Computed values

crystal  symmetry  functional  result
LaTiSe3  Pnma  DFT (r2SCAN)  E above hull 16 meV per atom; cohesive energy E_c 5.08 eV per atom; ρ 5.97 g/cm^3
PtIrGe₂  Pmn2₁  DFT (r2SCAN)  R(450 nm) 49 %; R(550 nm) 48 %; R(633 nm) 51 %; R(650 nm) 50 %
Rh₃La₄  R3̄m  DFT (r2SCAN)  CIELAB lightness 75; CIE 1976 a* coordinate 1; yellowness (b*) 0.00; CIELAB chroma C* 1
C₆H₇AuN₄  P1̄  r²SCAN+rVV10  m_e* (DOS) 3.8 m_e; effective density of states in the conduction band at 300 K 1.8e+20 cm^-3; energy difference between the first and second conduction bands 0.55 eV; effective hole mass 3.8 m_e; density of states effective mass of holes 5.6 m_e; effective valence band density of states (300 K) 3.4e+20 cm^-3
TiMnLaCaO₆  Pc  r²SCAN+U  CBM effective mass 0.74 m_e
Sn₂Al₂Ca  P3̄m1  DFT (r2SCAN)  magnitude of C_Q(Al) 0.862 MHz; highest Al NQR frequency 0.259 MHz; electric field gradient V_zz at Sn -0.53 ×10²¹ V/m²; EFG asymmetry parameter η at the Sn site 0.00
Pd7SnGe2  I4/mmm  DFT (r2SCAN)  electronic density of states N(E_F) with SO coupling 0.30 per eV per atom
AgCu₂MgO₁₀Se₂  P1  r²SCAN shifted to the HSE06 gap  calculated E_onset − E_g 0.00 eV; direct absorption onset at α = 10 μm⁻¹ 1.83 eV; ideal solar cell efficiency for a 0.5 μm thick absorber with direct absorption only 27.3 %
BaFeAs₂O₈  C2/m  r²SCAN+U  CBM effective mass 15.00 m_e
C₅H₁₀Ag₂N₄S₂  P2/c  r²SCAN+rVV10  Bader partial charge averaged over Ag sites 0.56 e; Bader partial charge averaged over C sites 0.35 e; Bader partial charge averaged over N sites -1.24 e; Bader partial charge averaged over H sites 0.18 e; Bader partial charge averaged over S sites 0.17 e
Ca2Pt3ZnSi4  P-4m2  DFT (r2SCAN)  volume-normalised absorption cross-section of a small spherical particle in water over 400–700 nm 28 μm²/μm³; volume-normalised absorption cross-section of a small spherical particle in water over 700–1350 nm 5.5 μm²/μm³
ordered KGa₀.₅Al₀.₅F₃  R3̄  r²SCAN + SOC  band gap E_g including spin-orbit coupling (r2SCAN) 4.84 eV
HfNiB3  Cmcm  DFT (r2SCAN)  mean Hf Bader volume 10.8 Å3; mean Ni Bader volume 10.3 Å3; mean B Bader volume 8.4 Å3
FeMn₃B₄  Pm  DFT (r2SCAN)  second-order elastic constant C44 219 GPa; second-order elastic constant C55 183 GPa; second-order elastic constant C66 222 GPa; second-order elastic constant C15 -3.7 GPa; second-order elastic constant C25 1.1 GPa; second-order elastic constant C35 -5.2 GPa
BiAgCeS₄  Imma  r²SCAN+rVV10  second-order elastic constant C11 76.8 GPa; second-order elastic constant C12 41.5 GPa; second-order elastic constant C13 53.5 GPa; second-order elastic constant C22 90.8 GPa; second-order elastic constant C23 51.7 GPa; second-order elastic constant C33 77.6 GPa
C₂₆H₂₈Cl₂CuN₄Se₄  P1̄  hybrid DFT (HSE06)  calculated direct band gap 2.83 eV